Computed values

HgAg2GeTe2S2 (C2) / r²SCAN+rVV10 / bulk elastic modulus 41 GPa
RuMgLaBaO6 (I-4) / HSE06 / computed minimum vertical gap between the valence and conduction bands 2.60 eV / computed Eg^SOC 2.46 eV